amorphous In-Ga-Zn-O (In:Ga:Zn = 1:2:1), O atom (bonded to 1 In, 2 Ga and 1 Zn; 3.14 Å from the defect) at an O vacancy (charge 0; the missing O was bonded to 1 In, 2 Ga and 1 Zn; nearest metals In at 1.4 Å, Ga at 1.8 Å, Zn at 2.5 Å, Ga at 2.5 Å and Ga at 3.5 Å) / r²SCAN (remark: such values missed their lab check; a learned potential made the glass) / C_Q(¹⁷O) -1.40 MHz / EFG asymmetry parameter η 0.35
(001)-(2×1) surface of Ge, clean away from the reaction site, reaction H* + H* → H2(g) (recombinative desorption) at neighbouring atoms of two dimers in one row (Ge-H and Si-H), 2.56 nm² supercell / r²SCAN+rVV10 / d(H–H) at the TS (bond formed) 0.96 Å / R(Ge-H) in the transition-state geometry, bond broken 1.91 Å / R(Si-H) in the transition-state geometry, bond broken 1.89 Å / lower bound on the imaginary frequency of the transition state 536 cm-1
isolated Zn atom on free-standing monolayer 1H-MoS2 containing a tilt grain boundary of misorientation angle 21.8° made of 5- and 7-membered rings with Mo-Mo homoelemental bonds, where the atom settles on the sheet / r²SCAN+rVV10 (remark: this method missed its lab check) / magnitude of z relative to the sheet midplane 1.66 Å
the gas-phase reaction HCl + SiH(NH2)3 → H2 + SiCl(NH2)3, second reactant: a molecular model of a hydride on nitride; surface modeled: silicon nitride / transition-state theory with Eckart tunneling on ωB97M-V//ωB97X-D3(BJ) (remark: not checked against measurements) / log₁₀ of the second-order rate constant (cm³ molecule⁻¹ s⁻¹) in the infinite-pressure limit at 100 °C -26.4 / log₁₀ of the second-order rate constant (cm³ molecule⁻¹ s⁻¹) in the infinite-pressure limit at 200 °C -23.7 / log₁₀ of the second-order rate constant (cm³ molecule⁻¹ s⁻¹) in the infinite-pressure limit at 300 °C -21.8 / log₁₀ of the second-order rate constant (cm³ molecule⁻¹ s⁻¹) in the infinite-pressure limit at 400 °C -20.6
CdTe (F-43m), S on Te's site at the intrinsic stacking fault on (111), charge 0 / PBEsol on r²SCAN geometries (remark: not checked against measurements) / ΔE_seg (site adjacent to the fault plane, nearest position, negative = segregation favored) 0.000 eV / E_seg at the most stable site near the fault, negative for binding -0.002 eV
gaseous RhCp(NCMe), name: (acetonitrile)(cyclopentadienyl)rhodium / ωB97M-V//ωB97X-D3(BJ) / Rh(4d) character of the hole left by vertical ionisation 45 % / C(2p) character of the hole left by vertical ionisation 37 % / Rh(5s) character of the hole left by vertical ionisation 12 % / r_rms (ionized orbital, vertical ionization) 1.9 Å
ZrC (Fm-3m, cubic), Cu incorporated on the C sublattice / r²SCAN / QTAIM atomic charge q(Cu) -0.96 e / Cu magnetic moment 0.0 μB / relaxation volume ΔV_rel 10.0 Å3 / closest Cu-Zr contact 2.54 Å
dissociation of adsorbed CH3CH(CH2)CH3 into adsorbed CH3C(CH2)CH3 and H on the Al/Sc-terminated Al3Sc(111) surface / harmonic transition-state theory on optB88-vdW//rev-vdW-DF2 (remark: the same calculation in rev-vdW-DF2 missed its lab check on barriers) / log₁₀ of the forward rate constant kf (s⁻¹) at 200 °C 7.8 / log₁₀ of the forward rate constant kf (s⁻¹) at 300 °C 8.8 / log₁₀ of the forward rate constant kf (s⁻¹) at 400 °C 9.5 / log10 of the reverse rate constant in s⁻¹ at 300 °C, per site at unit coverages 7.7
2H-MoS2, S monovacancy next to C incorporated on the S sublattice, 2H polytype, at the measured lattice, charge -2, C3v symmetry, local vibrational mode: the 2nd highest of 2 / HSE / wave number within the harmonic approximation 523 cm-1
gas-phase reaction Ge(OEt)2 → Ge(OH)(OEt) + C2H4 / transition-state theory on PBE0-D3(BJ) (remark: not checked against measurements) / log10 of the HPL rate constant k∞ in s⁻¹ at 200 °C -15.5 / log10 of the HPL rate constant k∞ in s⁻¹ at 300 °C -10.4 / log10 of the HPL rate constant k∞ in s⁻¹ at 400 °C -6.8
TiCl4 adsorbate on bixbyite In2O3(111) bearing 10.1 F per nm² from fluorination, coverage 0.56 × 10¹⁴ cm⁻², molecular state / r²SCAN+rVV10 (remark: not checked against measurements; distant slab atoms move, so it may depend on the cell's size; one of several forms of this termination; at best metastable, as a reacted form is lower in r2SCAN+rVV10; a bond of the surface opens) / adsorption energy, negative when adsorption is favourable -1.95 eV
gas-phase ion-pair formation e⁻ + IrCp(N2) → Ir(N2)⁺ + Cp⁻ + e⁻ / ωB97M-V//ωB97X-D3(BJ) (remark: not checked against measurements; far from the other functionals) / thermodynamic threshold energy at 0 K 9.71 eV